Calculated properties

Crystal; System; Theory; Remark; Oxygen-17 quadrupolar coupling C_Q [MHz]; EFG asymmetry parameter η
low-density amorphous InGaZnO4 (5.24 g/cm³); "O atom (bonded to 2 In and 1 Ga; 2.87 Å from the defect) at an O vacancy holding two H (charge 0; as two H on metals; the missing O was bonded to 2 In and 2 Zn; nearest metals Zn at 2.1 Å, In at 2.2 Å, Zn at 2.6 Å, In at 3.2 Å and Ga at 3.4 Å)"; r2SCAN; "such values missed their lab check; a learned potential made the glass; includes a lasting rearrangement of the glass"; 5.71; 0.04